formula; space group; case; method; remark; result
amorphous SiO2 with 4.1 Si-CH3 per nm²; -; one impact of a neutral 35 eV Ar atom, normal incidence, trajectory passing 0.98 Å from a H atom 1.2 Å above the top and 1.54 Å from a H atom 1.4 Å above the top, slab at 0 K, depth measured down from the host's highest atom, negative above it; r2SCAN molecular dynamics; "one trajectory, not a mean; a learned potential made the glass"; "projectile depth at 1 fs -3.99 Å; projectile depth at 6 fs -3.35 Å; projectile depth at 11 fs -2.70 Å; projectile depth at 16.1 fs -2.07 Å; projectile depth at 22.5 fs -1.36 Å; projectile depth at 29 fs -0.73 Å"
alpha-Al2O3; -; Cl–Y defect pair (ClO–YAl), charge 0, spin 1/2, about C1 symmetry, nucleus: Cl with 3 Al at 2.12 to 2.24 Å and 1 Y at 2.44 Å, part of the defect, 2.44 Å from the atom with the most spin; DD-PBE0 on HSE06 geometries; "this charge is never the stable one; the isotropic part lacks core polarization"; "a_iso(³⁵Cl) 5.69 MHz; ³⁵Cl dipolar hyperfine constant T (A∥ = a_iso + 2T) -1.13 MHz"
a-Ga2O3; -; "O atom (bonded to 4 Ga; to 3 Ga without the defect; 2.11 Å from the defect) at an O vacancy holding one H (charge -1; as H on metal; the missing O was bonded to 3 Ga; nearest metals Ga at 1.7 Å, Ga at 1.7 Å, Ga at 2.0 Å, Ga at 3.3 Å and Ga at 3.3 Å)"; r²SCAN; "such values missed their lab check; a learned potential made the glass; metals trap two of the electrons"; "¹⁷O quadrupole coupling constant (C_Q) 3.42 MHz; EFG asymmetry parameter η 0.29"
Cu; Fm-3m; large monolayer island on the (100) surface, unreconstructed, Wulff shape at 0 K from the step along [010] and the step along [011]; RPBE on rescaled PBEsol geometries; the same calculation in r2SCAN+rVV10 missed its lab check; fraction of the island perimeter made up of steps along [010] 6 %
amorphous oxide of In and Ga in the atomic ratio 1:2; -; "Ga atom (bonded to 4 O; 3.56 Å from the defect) at interstitial H (charge -1; as H on metal; nearest metals Ga at 1.5 Å, In at 2.7 Å, Ga at 2.8 Å, Ga at 3.5 Å and Ga at 3.6 Å)"; r²SCAN; "not checked against measurements; a learned potential made the glass; usually not the lowest form at this charge; includes a lasting rearrangement of the glass; without the cell's charged background, about 0.2 eV higher per unit of positive charge; with the core hole its sign may differ"; "initial-state ΔBE(Ga 1s) vs. the Ga mean in the defect-free film -0.12 eV; initial-state chemical shift of the Ga 1s XPS binding energy from the same atom's defect-free value -0.07 eV"
the aqueous cleavage of the Sn-O bond of Sn(OH)3-OSn(OH)3 (a cluster model of SnO2) by H3PO4; -; no further explicit waters, etchant at 1 mol/L, an alternative to the lowest path found, a path on which the metal first binds the new group; LC-ωPBE-D3(BJ)/SMD//B3LYP-D4; "this method missed its lab check; the metal has fewer neighbors than in many solids, so may react far more easily than its film; the metal may hold too few waters; ωB97M-V's barriers on metals are below measured ones; forms with a further bridge, which can be much lower, were left out"; Gibbs free energy barrier at 25 °C (largest rise from the reactants or any preceding minimum) 47.8 kJ mol⁻¹
C-on-O substitutional defect near the amorphous HfO2/amorphous In3GaZn2O8 heterointerface; -; 0.5 Å into the a-In3GaZn2O8 from interface 1; HISS; "one site in one model; the glass itself may hold the carrier; the defect moves or rebonds away from this site; includes a wider rearrangement of the stack; the same calculation in HSE06 missed its lab check"; (+6/+2) charge transition level above the VBM of amorphous In3GaZn2O8 3.01 eV
ordered Hf0.5Zr0.5O2; #7; W–vacancy defect pair (WHf–VO), polar orthorhombic phase, Hf and Zr in alternate (001) planes, charge -1, spin 1/2, on the O site with 1 Hf and 2 Zr at a mean 2.11 Å, about C1 symmetry, nucleus: O with 2 Zr at 2.10 to 2.17 Å, 1 Hf at 2.18 Å and 1 W at 2.28 Å, 2.28 Å from the atom with the most spin; r2SCAN on HSE06 geometries; "this charge is never the stable one; the ground state is unsure; in a test radical the isotropic part was over 25% off the all-electron value"; "¹⁷O A_iso -6.48 MHz; anisotropic ¹⁷O hyperfine coupling constant b (A∥ = a + 2b) -3.08 MHz"
H loss from adsorbed CoH(PF3)4 to give Co(PF3)4* and H* on the Co/Si termination of CoSi(100) after preadsorption of 3.8 I atoms nm⁻²; -; slab area 1.56 × 10⁻¹⁴ cm² per cell; RPBE//rev-vdW-DF2; "the search may have missed a lower arrangement of the layer; the clean surface's value is doubtful"; TS energy shift, covered minus clean surface, gas-referenced 0.97 eV
water-induced Sn–O bond scission in aqueous SnF3-OSn(OH)3 (a molecular model of SnO2); -; microsolvated by 3 additional waters, hydrolysis in pure water; ωB97M-V/SMD//B3LYP-D4; "this method missed its lab check; includes the metal's uptake of water; the metal may hold too few waters; forms with a further bridge, which can be much lower, were left out"; "Gibbs free energy of association of the separated reactants into the reactant complex at 25 °C -173.3 kJ mol⁻¹; ΔGTS relative to the free reactants for Sn–O bond scission at 25 °C -108.5 kJ mol⁻¹; ΔG of the product complex vs. separated reactants (25 °C) -139.9 kJ mol⁻¹"
the reaction H2* → 2 H* on Al-terminated Al3Ta(110) precovered with 10.0 C per nm²; -; 1.4 nm² cell; harmonic transition-state theory on RPBE//rev-vdW-DF2; "the surface itself rearranges; counts from the reactant's rearranged layer; may include a further rebuilding of the surface; a lower path may have been missed"; log₁₀ of the reaction probability per gas-surface collision at 300 °C, without blocking by the layer -6.0
wurtzite ZnO; P63mc; Ga on Zn's site next to N on O's site, charge +1, spin 1/2, about Cs symmetry, nucleus: Ga with 3 O at 1.87 to 1.88 Å and 1 N at 1.89 Å, part of the defect, 1.89 Å from the atom with the most spin; DD-PBE0 on HSE06 geometries; -; "⁶⁹Ga quadrupolar coupling constant CQ -17.3 MHz; atomic spin population (Voronoi partitioning) -0.001 electrons"
additional O atom in a-Ta39Al14N47; -; in one cell, at the most stable site, with nearby atoms Al 1.82, Ta 2.08, Ta 2.15, Ta 2.17 Å away, without zero-point energy; RPBE on rescaled r2SCAN geometries; "not checked against measurements; the glass itself settled at a site, which makes this unsure; a most stable site has a host atom moved to another place, and a lower one may have been missed; a learned potential made the glass"; energy change per atom on dissolving from triplet O2 gas into the most stable site -3.98 eV
reaction of F⁻ with the SiH2(SiH3)–Br cluster model of halogen-etched Si that breaks the Si–Br bond in water; -; 3 additional explicit water molecules, 1 M etchant, associative mechanism; r2SCAN-D4/SMD//B3LYP-D4; "this method missed its lab check; no saddle was found, so a constrained structure stands in for it"; relative free energy of TS2 at 25 °C (Si-Br cleavage, separated reactants taken as zero) -27.7 kJ mol⁻¹
a-InGaZnO4 cooled at a rate of 270 × 10¹² K/s; -; "O atom (neighbours Ga at 1.78 Å (which has 4 O), Zn at 1.89 Å (4 O), Zn at 1.96 Å (6 O); 3.32 Å from the defect) at an O vacancy (charge +2; the missing O was bonded to 1 Ga and 2 Zn; nearest metals Ga at 2.0 Å, Ga at 3.0 Å, Zn at 3.0 Å, Zn at 3.0 Å and Ga at 3.1 Å), broadened by 1 eV, energy scale aligned to the experimental peak of ZnO"; r2SCAN with half a core hole; "not checked against measurements; a learned potential made the glass; includes a lasting rearrangement of the glass"; "absolute height of the 1st of 3 peaks in the oxygen K-edge absorption spectrum 0.74 Mb; peak absorption cross section at the oxygen K edge (2nd peak out of 3) 1.37 Mb; peak absorption cross section σ_peak at the oxygen K edge (3rd peak out of 3) 0.67 Mb"
wurtzite AlN; #186; Ge–Ti defect pair (GeAl–TiAl), charge -1, spin 1/2, about Cs symmetry, nucleus: Al with 4 N at 1.88 to 1.90 Å, 3.05 Å from the atom with the most spin, mean of 2 alike; r2SCAN on HSE06 geometries; the isotropic part lacks core polarization; "isotropic ²⁷Al HFCC 10.9 MHz; b(²⁷Al) = (A∥ − A_iso)/2 -0.40 MHz"
TaP; I41md; free-standing 0.57 nm thick (001) film, 4 atomic layers, unlike faces with the top one Ta-terminated, with 9 Cl atoms/nm² adsorbed in an ordered layer on the top face, 300 K, current along the less conductive in-plane <100> axis; r²SCAN; "not checked against measurements; for the clean film: magnetic here, unlike the bulk, perhaps spuriously; for the clean film: functionals differ widely on its moments"; ballistic conductance ratio G/G_clean (same crystallographic direction) 0.955
amorphous oxide with a metal composition of In:Ga:Zn = 1:1:2; -; "O atom (bonded to 3 In and 1 Zn; 3.16 Å from the defect) at an O vacancy (charge +2; the missing O was bonded to 2 In, 1 Ga and 1 Zn; nearest metals In at 2.3 Å, Zn at 2.5 Å, Ga at 2.8 Å, In at 2.8 Å and Ga at 3.0 Å)"; r²SCAN; "such values missed their lab check; a learned potential made the glass"; "¹⁷O quadrupole coupling constant (C_Q) -2.92 MHz; EFG asymmetry parameter η 0.74"
unsaturated bond on Ge coordinated by three O atoms close to where nitrided GeO2 meets the Ge(001) surface; -; 5.1 Å into the amorphous GeO2 from interface 1, total charge 0, reaction: Ge• + H2O → Ge-OH + H; RPBE; "one path at one site in one model; the released atom ends up bonded, not free; not checked against measurements"; "EIS − E(DB⁰) − E(H2O, gas) 0.22 eV; TS energy referenced to the separated reactants, neutral dangling bond and gas-phase H2O 1.95 eV; formation energy of the final state from the neutral dangling bond and gas-phase H2O 0.56 eV"
SiC; P63mc; 6H polytype, in shear on (0001) along [2-1-10], other stresses relaxed; r²SCAN; -; lowest Γ-point optical mode frequency at a shear strain of 28% (imaginary frequencies given as negative) 2.44 THz
pristine (0001) surface of hexagonal La2O3; -; ordered monolayer of the carboxylic acid C7H6O2 (R-COOH → RCOO* + H*, R = phenyl, H* on a surface anion), grafting density 3.74 molecules/nm², 2 per simulation cell; optB88-vdW on rev-vdW-DF2 geometries; "this kind of calculation missed its lab check; such changes were mostly too negative; includes a rearrangement of the surface"; WF shift vs. uncoated substrate (flat-band vacuum-level step) -1.27 eV
fluorinated bixbyite Y2O3(111) with 3.1 F/nm²; -; ligand transfer F* + SiCl2(CH3)2 → Cl* + SiFCl(CH3)2, which hands Cl to a top Y atom (originally bonded to 3 O and 3 F), periodic surface cell, 1.94 nm² in area; HSE06-D3(BJ)//r2SCAN+rVV10; "r2SCAN+rVV10 missed its lab check on barriers; the reagent may bind far more strongly at the surface's O"; "intrinsic activation energy (relative to the adsorbed reactant) 1.10 eV; overall activation barrier including product desorption (maximum energy increase from any state to a subsequent one) 1.10 eV"
hexagonal GaN; -; Zn–vacancy defect pair (ZnGa–VGa), spin magnetic moments of 3 and 2 μB in charge states -1 and -2, respectively; HISS; "the spin is unsure; the pair isn't bound at some charges; such barriers missed their lab check, and real ones can be far lower"; "Marcus barrier height for electron trapping at the defect with charge -1 0.56 eV; Marcus barrier for valence-band hole capture by the -2 charge state 0.69 eV"
amorphous oxide of In and Zn in the atomic ratio 1:3; -; "Zn atom (neighbours O at 1.87, 1.92, 2.03 and 2.48 Å; nearest metal In at 2.77 Å; 2.54 Å from the defect) at an O vacancy (charge +2; the missing O was bonded to 4 Zn; nearest metals Zn at 2.2 Å, Zn at 2.4 Å, Zn at 2.5 Å, Zn at 2.8 Å and Zn at 3.5 Å)"; HSE06 on r2SCAN geometries; "such values missed their lab check; a learned potential made the glass; the sign means little, as η is near 1"; "⁶⁷Zn quadrupole coupling C_Q (eQV_zz/h) 40.7 MHz; EFG asymmetry parameter η 0.92"
reaction Ru(EtCp)(dmpd)* → Ru(CH3C(CH)CHC(CH2)CH3)(EtCp)* + H* on Ru(10-15) precovered with 1.2 dmpd per nm²; -; 1.69 nm² cell, dmpd: 2,4-dimethylpentadienyl; harmonic transition-state theory on optB88-vdW//rev-vdW-DF2; "the same calculation in rev-vdW-DF2 missed its lab check on clean surfaces' barriers; may be too fast, as any rise to the separated fragments isn't counted"; "log10 of the forward rate coefficient in s⁻¹ at 200 °C 11.5; log10 of the forward rate coefficient in s⁻¹ at 300 °C 11.9; log10 of the forward rate coefficient in s⁻¹ at 400 °C 12.1; log₁₀ of the reaction probability per gas-surface collision at 300 °C, without blocking by the layer 0.0"
the gas-phase dissociative ionization e⁻ + MoO2(NEtMe) → MoO(NEtMe)⁺ + O + 2 e⁻; -; -; CCSD(T)//ωB97X-D3(BJ); "not checked against measurements; some of this molecule's thresholds have a large triples correction"; 0 K thermochemical limit for the reaction 13.91 eV
Si0.75Ge0.25(001)/SiO2 heterostructure with the Si0.75Ge0.25 epitaxially strained to Si; -; "Ge atom (bonded to 3 Si at 2.34 to 2.38 Å and 1 Ge at 2.42 Å; 2.4 Å from the defect's centre; 4.8 Å into the Si0.75Ge0.25 from the interface) at a Si vacancy (charge -1; spin moment 1 μB; 3.4 Å into the Si0.75Ge0.25 from the interface) in a stack"; r2SCAN ΔSCF on HSE06 geometries; "atoms' shifts narrowly missed their lab check; one small model of the interface; the alloy is an ordered stand-in; the mean of any spin-split line; atoms move off their sites; a bond of the stack has broken; the defect has rebonded away from its first site"; ΔEB(Ge 2p) with respect to the mean EB inside the Si0.75Ge0.25 without the defect -0.49 eV
Ge(100) 2×1 with both atoms of every dimer bearing one Cl, and F in place of 4.7 Cl per nm²; -; reaction Cl(surface) + 1/2 F2(g) → F(surface) + 1/2 Cl2(g), periodic surface cell, 1.28 nm² in area; HSE06//r2SCAN+rVV10; r2SCAN+rVV10 missed its lab check on metals; average reaction energy from zero to this coverage -1.59 eV
the gas-phase ligand exchange SiHBr3 + AlH3 → SiH2Br2 + AlH2Br; -; -; PBE0-D3(BJ)//ωB97X-D3(BJ); not checked against measurements; 298 K activation enthalpy for the singlet channel measured from the separated-reactant asymptote -8.2 kJ mol⁻¹
anatase TiO2; #141; Au dopant on a Ti site (AuTi), Δμi = 0 for all elements, relative to the elemental phases; HSE06; "a hybrid suits this metal reservoir poorly; not checked against measurements"; "E_form (EF at midgap) 12.11 eV; most stable charge state with the Fermi level at midgap 1 e; formation energy in the +1 charge state with the Fermi level at the valence band maximum 10.27 eV; formation energy in the -1 charge state with the Fermi level at the valence band maximum 14.24 eV; formation energy in the -3 charge state with the Fermi level at the valence band maximum 19.73 eV"
gaseous SiF(NH2); -; name: amidofluorosilicon; binary-encounter-Bethe (BEB) theory on G0W0 levels//ωB97X-D3(BJ); not checked against measurements; "total electron-impact ionization cross section at 70 eV 6.89 Å²; total electron-impact ionization cross section at 100 eV 6.81 Å²; total electron-impact ionization cross section at 200 eV 5.56 Å²; total electron-impact ionization cross section at 500 eV 3.36 Å²; total electron-impact ionization cross section at 1000 eV 2.06 Å²"
monoclinic HfO2; -; Cu dopant on a Hf site (CuHf); r²SCAN; this charge state isn't settled; "nearest-neighbour Cu–O distance, charge state +3 1.79 Å; off-centre displacement of the Cu atom at charge +3 0.87 Å"